First-principles data

LDA predicts that SnCs2Cl4IBr in I4mm, #107 has a hole eff. mass (directional harmonic avg.) of 0.790 m_0, a largest normal-mode wavenumber at the simulation cell's Brillouin-zone center of 287.1 cm^-1 and a ΔE_mix vs. I4/mmm Cs2SnCl4Br2 and I4/mmm Cs2SnCl4I2 of 5.226 meV per atom.

PBEsol+D3(BJ) gives Au2HgSiS2Se2 in C2 (remark: doubtful) a hole eff. mass (directional harmonic avg.) of 1.138 m_0.

r2SCAN predicts that Cd2GeSiP4 in I-4, #82 has a hole eff. mass (directional harmonic avg.) of 0.268 m_0.

r2SCAN gives LuAlTa2O8 in P2/m a hole eff. mass (directional harmonic avg.) of 2.317 m_0.

SCAN+rVV10 gives LuY2LaO6 in P3m1, #156 a hole eff. mass (directional harmonic avg.) of 1.353 m_0.

r2SCAN gives Hg2CdMgTe4 in Pm, #6 a hole eff. mass (directional harmonic avg.) of 0.184 m_0.

r2SCAN gives NbIrSn in F-43m (remark: doubtful) a hole eff. mass (directional harmonic avg.) of 0.702 m_0.

r2SCAN gives NbAlMg4O8 in F-43m, #216 a hole eff. mass (directional harmonic avg.) of 1.814 m_0.

rVV10 gives Zn4CaSe4Te in Imm2, #44 a hole eff. mass (directional harmonic avg.) of 0.625 m_0.

r2SCAN gives Na3H2F in P-3m1, #164 (remark: doubtful) a hole eff. mass (directional harmonic avg.) of 2.351 m_0.

PBEsol predicts that Mg2NaCsAs2 in P4mm, #99 has a hole eff. mass (directional harmonic avg.) of 0.560 m_0, a G_Hill of 11.37 GPa, a Hill-averaged Young's modulus of 29.00 GPa, an elastic stiffness constant C11 of 63.56 GPa and an elastic stiffness constant C12 of 3.97 GPa.

vdW-DF3-opt1 predicts that Sr2Al2Si2P5N in P1 (remark: doubtful) has a hole eff. mass (directional harmonic avg.) of 0.606 m_0.